Simulation summary

Within r2SCAN+rVV10, the reaction HfCl4 → HfCl3* + Cl* at a full inhibitor layer of butanoic acid (bound by nPrCOOH → C4H7O2* + ½ H2; 6.1 per nm²), less one molecule per cell, on pristine Cu(111) (1.48 nm² cell) (remark: not checked against measurements; the inhibitors move aside, over an unknown barrier) is found to have a ΔE_r for forming the adsorbed products from the non-interacting reactants of -1.93 eV.
Within transition-state theory on ωB97M-V//r2SCAN+rVV10, bis(ethylcyclopentadienyl)ruthenium adsorbed on aminated m-HfO2(001) with 3.8 bridging NH2/nm² and 3.8 bridging OH/nm² (1.06 nm² cell) (remark: not checked against measurements; crowded by its periodic images; the slab has a lower form) is found to have an Arrhenius E_a for molecular desorption at 250 °C of 1.00 eV, a common logarithm of k_des in s⁻¹ for the molecularly adsorbed species leaving intact at 150 °C of 5.9, a common logarithm of k_des in s⁻¹ for the molecularly adsorbed species leaving intact at 250 °C of 8.2, a common logarithm of k_des in s⁻¹ for the molecularly adsorbed species leaving intact at 350 °C of 9.8 and a common logarithm of k_des in s⁻¹ for the molecularly adsorbed species leaving intact at 450 °C of 10.9.
The reaction Co(CO)3(NO) → O* + C3CoNO3* at a full inhibitor layer of aniline (bound by aniline → C6H6N* + ½ H2; 4.5 per nm²), less one molecule per cell, on bare TiN(100) (1.78 nm² cell) was studied in optB88-vdW//r2SCAN+rVV10 (remark: not checked against measurements), where its ΔE_r for forming the adsorbed products from the non-interacting reactants equals -1.67 eV.
Tetrakis(dimethylamido)hafnium adsorbed on a full inhibitor layer of acetone (bound by acetone → C3H5O* + ½ H2; 4.7 per nm²), less one molecule per cell, on pristine W(110) (1.48 nm² cell) was studied in r2SCAN+rVV10 (remark: not checked against measurements), where its E_ads of the molecule (negative = bound) equals -0.95 eV.
Within transition-state theory on r2SCAN+rVV10, the reaction O-H* + MoCl5 → O-MoCl4* + HCl on (101)-oriented α-cristobalite SiO2 with single ≡Si–OH groups at a surface concentration of 4.9 nm⁻² (1.63 nm² cell, gas at 10 Pa) (remark: this method missed its lab check on sticking probabilities; a lower path may exist; a proton moves first, over the path's highest saddle; includes a surface proton's move) is found to have a base-10 logarithm of the per-site net rate in s⁻¹ at 150 °C, assuming no competing reactions of 3.2, a base-10 logarithm of the per-site net rate in s⁻¹ at 250 °C, assuming no competing reactions of 2.2, a base-10 logarithm of the per-site net rate in s⁻¹ at 350 °C, assuming no competing reactions of 1.5 and a base-10 logarithm of the per-site net rate in s⁻¹ at 450 °C, assuming no competing reactions of 1.0.
The reaction HfCl4 → HfCl3* + Cl* at a full inhibitor layer of butylsilane (bound by SiH3(nBu) → SiC4H10* + H2; 6.3 per nm²) on pristine Ru(0001) (1.57 nm² cell, gas at 10 Pa) was studied in transition-state theory on rev-vdW-DF2//r2SCAN+rVV10 (remark: not checked against measurements; from a constrained structure, not a true saddle; the final products' energy is unknown; the inhibitors move aside, over an unknown barrier; the reference layer relaxed to a lower form; with estimated vibrations), where its base-10 logarithm of the per-site net rate in s⁻¹ at 150 °C, assuming no competing reactions equals -56.1, its base-10 logarithm of the per-site net rate in s⁻¹ at 250 °C, assuming no competing reactions equals -45.5 and its base-10 logarithm of the per-site net rate in s⁻¹ at 350 °C, assuming no competing reactions equals -38.3.
The reaction O-H* + MoO2Cl2 → O-MoO2Cl* + HCl at a full inhibitor layer of (dimethylamino)dimethyl(3,3,3-trifluoropropyl)silane (bound by SiMe2(C2H4CF3)(NMe2) + H* → SiC5H10F3* + C2H7N; 1.8 per nm²) on a-Al2O3 with an OH site density of 7.2 sites/nm² (1.11 nm² cell, gas at 10 Pa) was studied in transition-state theory on r2SCAN+rVV10 (remark: not checked against measurements; from a constrained structure, not a true saddle; one patch of a glass that a learned potential made; the separated products may be too high; the slab has a lower form; with estimated vibrations), where its base-10 logarithm of the per-site net rate in s⁻¹ at 250 °C, assuming no competing reactions equals -5.8, its base-10 logarithm of the per-site net rate in s⁻¹ at 400 °C, assuming no competing reactions equals -5.0 and its base-10 logarithm of the per-site net rate in s⁻¹ at 550 °C, assuming no competing reactions equals -4.4.
The reaction C6H15O3Si* → C6H14O3Si + H* at a full inhibitor layer of trimethoxy(propyl)silane (bound by Si(nPr)(OMe)3 → SiC6H15O3* + ½ H2; 1.8 per nm²) on pristine Pt(111) (1.67 nm² cell) was studied in r2SCAN+rVV10, where its transition-state Bader charge of the reacting Pt atom equals 0.04 e and its transition-state Bader charge of the reacting H atom equals 0.00 e.